Computed values

| crystal | case | functional | remark | result |
|---|---|---|---|---|
| In-Zn-O in the amorphous phase (In:Zn at. ratio 2:1) | In atom (bonded to 6 O; 3.61 Å from the defect) at interstitial H (charge -1; as H on metal; nearest metals Zn at 1.6 Å, Zn at 1.7 Å, In at 3.0 Å, Zn at 3.3 Å and In at 3.4 Å) | HSE06 on r2SCAN geometries | such values missed their lab check, which had only other elements; a learned potential made the glass; usually not the lowest form at this charge | C_Q (e²qQ/h) of ¹¹⁵In -239 MHz |
| low-density a-InGaZnO₄ (ρ = 4.75 g/cm³) | In atom (bonded to 6 O at 2.05 to 2.42 Å), quenched structure 6, no defects | LAK on r2SCAN geometries | such values missed their lab check, which had only other elements; a learned potential made the glass | C_Q (e²qQ/h) of ¹¹⁵In 358 MHz |
| non-crystalline In–Ga–Zn oxide with [In]:[Ga]:[Zn] = 3:1:2 | In atom (bonded to 5 O; to 6 O without the defect; 2.53 Å from the defect) at an O vacancy holding one H (charge +1; as H on metal; the missing O was bonded to 3 In and 1 Zn; nearest metals Zn at 2.0 Å, In at 2.2 Å, In at 2.5 Å, In at 2.5 Å and In at 3.6 Å) | r²SCAN | such values missed their lab check, which had only other elements; a learned potential made the glass | C_Q (e²qQ/h) of ¹¹⁵In -229 MHz; EFG tensor asymmetry 0.59 |
| In₂O₃ with an amorphous structure | In atom (bonded to 5 O; to 6 O without the defect; 2.36 Å from the defect) at an O vacancy (charge +2; the missing O was bonded to 3 In; nearest metals In at 2.2 Å, In at 2.4 Å, In at 2.6 Å, In at 3.2 Å and In at 3.6 Å) | r²SCAN | such values missed their lab check, which had only other elements; a learned potential made the glass | C_Q (e²qQ/h) of ¹¹⁵In -236 MHz; EFG tensor asymmetry 0.83 |
| In-Ga-O in the amorphous phase (In:Ga at. ratio 1:1) | In atom (bonded to 5 O; 3.45 Å from the defect) at interstitial H (charge +1; as a hydroxyl; nearest metals In at 2.7 Å, In at 2.7 Å, In at 2.9 Å, Ga at 2.9 Å and In at 3.0 Å) | LAK on r2SCAN geometries | such values missed their lab check, which had only other elements; a learned potential made the glass | C_Q (e²qQ/h) of ¹¹⁵In 219 MHz |
| non-crystalline In–Ga–Zn oxide with [In]:[Ga]:[Zn] = 3:1:1 | In atom (bonded to 5 O; 2.80 Å from the defect) at interstitial H (charge -1; as H on metal; nearest metals In at 2.0 Å, In at 2.0 Å, In at 2.8 Å, In at 2.9 Å and In at 3.0 Å) | r²SCAN | such values missed their lab check, which had only other elements; a learned potential made the glass; usually not the lowest form at this charge; includes a lasting rearrangement of the glass | C_Q (e²qQ/h) of ¹¹⁵In 236 MHz; EFG tensor asymmetry 0.66 |
| non-crystalline In–Ga–Zn oxide with [In]:[Ga]:[Zn] = 2:1:1 | In atom (bonded to 6 O at 2.03 to 2.40 Å), quenched structure 4, no defects | HSE06 on r2SCAN geometries | such values missed their lab check, which had only other elements; a learned potential made the glass | C_Q (e²qQ/h) of ¹¹⁵In 318 MHz |
| non-crystalline In–Ga–Zn oxide with [In]:[Ga]:[Zn] = 5:1:6 | In atom (with a share of the trapped electrons; neighbours O at 2.16, 2.19 and 2.21 Å; nearest metal Zn at 2.64 Å; 3.49 Å from the defect) at interstitial H (charge -1; as a hydroxyl; nearest metals Zn at 2.4 Å, Zn at 2.5 Å, Zn at 2.5 Å, Ga at 2.7 Å and In at 2.8 Å) | r²SCAN | such values missed their lab check, which had only other elements; a learned potential made the glass; it may ionize in a larger cell; metals trap two of the electrons, and in HSE06 such forms are almost never as stable as charge +1; includes a lasting rearrangement of the glass | C_Q (e²qQ/h) of ¹¹⁵In -228 MHz; EFG tensor asymmetry 0.55 |
| amorphous In-Ga-Zn oxide (In:Ga:Zn = 5:1:3) | In atom (bonded to 4 O and 1 H; to 5 O without the defect; 1.96 Å from the defect) at an O vacancy holding one H (charge +1; as H on metal; the missing O was bonded to 3 In and 1 Zn; nearest metals In at 2.0 Å, In at 2.2 Å, Zn at 2.2 Å, In at 2.7 Å and In at 3.5 Å) | LAK on r2SCAN geometries | such values missed their lab check, which had only other elements; a learned potential made the glass; the sign means little, as η is near 1 | C_Q (e²qQ/h) of ¹¹⁵In -197 MHz |
| non-crystalline In–Ga–Zn oxide with [In]:[Ga]:[Zn] = 10:1:1 | In atom (bonded to 6 O; 3.73 Å from the defect) at interstitial H (charge +1; as a hydroxyl; nearest metals In at 2.6 Å, In at 2.6 Å, In at 3.0 Å, In at 3.1 Å and In at 3.2 Å) | r²SCAN | such values missed their lab check, which had only other elements; a learned potential made the glass; includes a lasting rearrangement of the glass | C_Q (e²qQ/h) of ¹¹⁵In 227 MHz; EFG tensor asymmetry 0.44 |
| non-crystalline In–Ga–Zn oxide with [In]:[Ga]:[Zn] = 2:1:2 | In atom (bonded to 5 O; 3.00 Å from the defect) at interstitial H (charge -1; as H on metal; nearest metals Zn at 1.8 Å, In at 1.8 Å, Zn at 3.0 Å, Ga at 3.0 Å and In at 3.0 Å) | r²SCAN | such values missed their lab check, which had only other elements; a learned potential made the glass; usually not the lowest form at this charge; includes a lasting rearrangement of the glass | C_Q (e²qQ/h) of ¹¹⁵In 139 MHz; EFG tensor asymmetry 0.16 |
| non-crystalline In–Ga–Zn oxide with [In]:[Ga]:[Zn] = 4:1:1 | In atom (bonded to 6 O; 3.38 Å from the defect) at interstitial H (charge -1; as a hydroxyl; nearest metals In at 2.4 Å, In at 2.5 Å, In at 2.8 Å, In at 2.9 Å and In at 2.9 Å) | LAK on r2SCAN geometries | such values missed their lab check, which had only other elements; a learned potential made the glass; it may ionize in a larger cell; metals trap two of the electrons, and in HSE06 such forms are almost never as stable as charge +1; includes a lasting rearrangement of the glass; the sign means little, as η is near 1 | C_Q (e²qQ/h) of ¹¹⁵In 147 MHz |